[r²SCAN+rVV10] tetragonal C5H12Se4 (space group I-4, tetragonal): formation energy = -0.03 eV/atom
[PET-OMat-S (machine-learned potential)] monoclinic Os2Ir intermetallic (space group C2/m, monoclinic): formation energy = 0.06 eV/atom
[DFT (r2SCAN)] hexagonal Ni7Ge3Si (space group P-6m2, hexagonal): formation energy = -0.29 eV/atom
[PBEsol+D3(BJ)] tetragonal Ba2Hg2AsSbF2 (space group P4mm, tetragonal) (remark: doubtful: it includes the strain energy of another functional's geometry): formation energy = -1.77 eV/atom
[DFT (PBEsol)] tetragonal Pb2Cu2CoO2S2 (space group I4/mmm, tetragonal): formation energy = -0.57 eV/atom
[hybrid DFT (HSE06)] monoclinic Ba2Au2Sn intermetallic (space group C2/c, monoclinic) (remark: doubtful: it includes the strain energy of another functional's geometry): formation energy = -0.73 eV/atom
[hybrid DFT (HSE06)] orthorhombic copper magnesium germanide (Cu6MgGe) (space group Cmmm, orthorhombic), Cmmm order (remark: doubtful: it includes the strain energy of another functional's geometry): formation energy = -0.04 eV/atom
[DFT (r2SCAN)] monoclinic Ti2Rh2ZnCu intermetallic (space group C2/m, monoclinic): formation energy = -0.56 eV/atom
[PET-OMAD-S (machine-learned potential)] tetragonal CsCuBr2I (space group I4/mmm, tetragonal): formation energy = -0.96 eV/atom
[DFT (PBEsol)] tetragonal tungsten triselenide (WSe3) (space group P4/mbm, tetragonal): formation energy = 0.12 eV/atom
[DFT (PBEsol)] BaPb4Se5 (space group Immm): formation energy = -0.84 eV/atom
[DFT (PBEsol)] Co2AgCu2In (space group P-6m2): formation energy = 0.31 eV/atom